Simulation summary

When antiperovskite GaCr$_3$N is calculated with PBEsol with the coupling to phonons, the Sommerfeld constant γ is 18.80 mJ/(mol K²).